Computed values

Within WC, Mg3SnTe4 (space group P4/mmm) is found to have a theoretical E_gap of 0.00 eV. Al2B (space group P-3m1) was studied in MS0, where its mean density of states in a window of roughly ±0.2 eV centred on EF equals 0.257 states/eV per atom.